Simulation summary

[r²SCAN+rVV10] MgHgSe2 (Pmn21, No. 31): mean Bader effective charge Q_B of Mg = 1.65 e, mean Bader effective charge Q_B of Hg = 0.44 e, mean Bader effective charge Q_B of Se = -1.05 e
[hybrid DFT (HSE06)] C14H14O2S (Pc, No. 7): calculated minimum direct energy gap = 4.82 eV, calculated band gap with SOC = 4.78 eV
[r²SCAN+U] BaPuBr6 (R-3, No. 148): volume magnetization μ_0M = 0.15 T
[r²SCAN+rVV10] Rb3K5Br8 (R-3m, No. 166): hole effective mass in the ab plane = 3.1 mₑ, c-axis hole mass m_h,c = 3.1 mₑ
[DFT (r2SCAN)] Sc2Mg2InGa (P-6m2, No. 187): gallium 4s occupation number per atom = 1.4, Ga 4s-band center vs. E_F (occupied states) = -6.22 eV, gallium 4p occupation number per atom = 3.2, Ga 4p-band center vs. E_F (occupied states) = -1.91 eV
[DFT (r2SCAN)] Mg4PdPt3 (R-3m): unscreened Drude ħω_p = 6.38 eV, minimum unscreened plasma energy over polarizations = 6.22 eV, energy of the lowest plasmon mode = 15.36 eV, plasmonic quality factor −ε_1/ε_2 at 633 nm = 0.83, solar absorptance at zero transmittance = 26 %, T_lum (film thickness 10 nm) = 31 %
[r²SCAN+rVV10] AuAlTe (C2/m): ε_2^inter(3 eV) = 17, ε_2^inter(5 eV) = 7.6
[DFT (r2SCAN)] Ba2InAl (Amm2): intensity reflection coefficient at 450 nm = 43 %, intensity reflection coefficient at 550 nm = 45 %, intensity reflection coefficient at 633 nm = 47 %, intensity reflection coefficient at 650 nm = 48 %
[r²SCAN+U] YCrWO6 (P-31c): Cr spin moment magnitude (with SOC) = 2.42 μ_B, spin contribution to the total magnetic moment with SOC = 3.00 μB per formula unit
[DFT (r2SCAN)] L12 DyAl3: dysprosium 5d occupation number per atom = 2.8, Dy 5d-band center vs. E_F (occupied states) = -2.52 eV, aluminum 3p occupation number per atom = 2.0, Al 3p-band center vs. E_F (occupied states) = -3.25 eV
[DFT (r2SCAN)] VCo2Zn (Fm-3m, No. 225): volume-specific absorption cross-section σ_abs/V of a small sphere in H₂O (400–700 nm) = 7.3 μm²/μm³, volume-specific absorption cross-section σ_abs/V of a small sphere in H₂O (700–1350 nm) = 3.1 μm²/μm³
[r²SCAN shifted to the HSE06 gap] AcCrO4Cl (C2/m, No. 12): refractive index along the b axis at 589 nm = 1.95, index of refraction at 589 nm for light polarized perpendicular to the ab-plane = 2.07, real part of the refractive index for E ∥ a at 589 nm = 2.11
[r²SCAN+rVV10] BaAgAuSe2 (Cmme, No. 67): bulk elastic modulus = 54 GPa
[DFT (r2SCAN)] SrMnGe (P4/nmm, No. 129): manganese 3d occupation number per atom = 5.5, band center ε_3d − E_VBM of occupied Mn states = -3.46 eV, germanium 4s occupation number per atom = 1.6, band center ε_4s − E_VBM of occupied Ge states = -8.50 eV, germanium 4p occupation number per atom = 4.1, band center ε_4p − E_VBM of occupied Ge states = -2.19 eV
[DFT (r2SCAN)] L12 YbTl3: real part of the dielectric constant at a wavelength of 633 nm = -25, imaginary part of the dielectric function at 633 nm = 10
[r²SCAN+rVV10 shifted to the HSE06 gap] C10H8N2O4Zn (P-1, No. 2): principal refractive index at 589 nm (axis inclined 45° to c) = 1.74, refractive index at 589 nm in a direction 22° from the b axis = 1.86, RI at 589 nm (vibration direction 31° from a) = 2.06
[DFT (r2SCAN)] GaNb(PO4)2(SO4) (Cc, No. 9): electric field gradient (EFG) V_zz at gallium nuclei = 7.63 ×10²¹ V/m², gallium electric field gradient (EFG) asymmetry parameter = 0.05, abs(C_Q) for Ga = 31.5 MHz, highest Ga NQR frequency = 15.8 MHz, electric field gradient (EFG) V_zz at niobium nuclei = -6.29 ×10²¹ V/m², niobium electric field gradient (EFG) asymmetry parameter = 0.69
[DFT (r2SCAN)] Sc5HfRu6 (Immm, No. 71): average interband ε₂ between 800 and 2500 nm = 8.8
[DFT (r2SCAN)] WO3 (Pnma): E(VB) − E(VB−1) = 0.00 eV
[DFT (r2SCAN)] C13H12F3NO2 (P21): non-SOC r2SCAN band gap = 3.58 eV
[DFT (r2SCAN)] Bi2NpMoO8 (Cmmm): mean atomic volume = 15 Å³ per atom
[r²SCAN+rVV10] Y(SH)2I (P21/m, No. 11): heat of formation = -1.1 eV atom⁻¹
[DFT (r2SCAN)] Sc3Pt3CuGe2 (P-62m, No. 189): heat of formation = -1.0 eV atom⁻¹
[DFT (r2SCAN)] YMg4Ag (P-62m): mean atomic volume = 23 Å³ per atom